formula; space group; method; width of the hyperbolic range of photon energy [eV]; chroma C*; lightness L*; redness a*; yellowness b*; least plasma energy over polarisations [eV]
rhombohedral PtInAl intermetallic; R-3m, no. 166; r2SCAN; 0.00; 40; 89; -4; 40; 7.62